Calculated properties

otherwise hydrogen-terminated Si(001) 2x1 surface, reaction H* + Br* → HBr(g) (recombinative desorption) at the two atoms of one dimer (Si-H and Ge-Br), surface supercell of 2.36 nm²
functional: RPBE//r2SCAN+rVV10
remark: r2SCAN+rVV10 missed its lab check on barriers; the saddle may be that of another motion
activation barrier: 2.23 eV
reverse barrier (from the adsorbed products): -0.01 eV
overall barrier (largest rise from any state to a later one, desorption included): 2.24 eV

H/Si(001)-(2×1) surface, reaction GaCH3(g) + H* → GaH(CH3)* (insertion in a surface bond) at a surface Si atom, simulation cell of area 2.36 nm²
functional: HSE06-D3(BJ)//r2SCAN+rVV10 with a ωB97M-V cluster correction
remark: not checked against measurements
activation barrier (from the adsorbed state): 0.93 eV
transition-state energy (relative to the separated reactants): 0.44 eV
reverse barrier: 1.54 eV

α-cristobalite SiO2(101) with single silanols (one OH per surface Si) at 4.9 per nm², reaction Zn-O-H* + HfCl4 → Zn-O-HfCl3* + HCl (next cycle's ligand exchange; following O-H* + ZnMe2 → O-ZnMe* + CH4 and then O-ZnMe* + H2O → O-Zn(OH)* + CH4; the grafted Zn is bonded to one O and one OH of the surface), surface supercell of 1.63 nm²
functional: RPBE//r2SCAN+rVV10
remark: r2SCAN+rVV10 missed its lab check on barriers
activation barrier (from the adsorbed state): 1.23 eV
transition-state energy (relative to the separated reactants): 0.26 eV
reverse barrier (from the adsorbed products): 0.14 eV
overall barrier (largest rise from any state to a later one, desorption included): 1.23 eV

hydroxylated monoclinic HfO2(-111) with 2.3 terminal and 2.3 bridging OH/nm², reaction O-H* + SiH3(NSi2H6) → O-SiH3* + disilazane (first ligand exchange), surface supercell of 1.31 nm²
functional: ωB97M-V//r2SCAN+rVV10
remark: r2SCAN+rVV10 missed its lab check on barriers; a more strongly bound state lies off this path; other bonds change too
activation barrier (from the adsorbed state): 0.48 eV

clean (110) surface of tungsten, reaction HfCp2Me2 → C12H15Hf* + H* (by C-H scission; HfCp2Me2 = bis(cyclopentadienyl)dimethylhafnium), supercell area of 1.13 nm²
functional: r2SCAN+rVV10
remark: this method missed its lab check on barriers; a higher saddle may lie on the way; a lower path may exist; the adsorbed molecule has a nearly broken bond
activation barrier (from the adsorbed state): 2.75 eV